dissociation step *Mo(C6H6)(CO) → *Mo(C6H6) + *CO on O/Mo(110) with 8.0 O atoms per nm² already on the surface, in-plane cell area 1.12 nm² by r²SCAN+rVV10//rev-vdW-DF2 (remark: the same calculation in rev-vdW-DF2 missed its lab check on clean surfaces' barriers; the barrier may be too high, as the path starts above the reactants' lowest state; the layer rearranges into a higher form than its reference, and a lower one may exist) → reverse reaction barrier with respect to separately adsorbed products 0.62 eV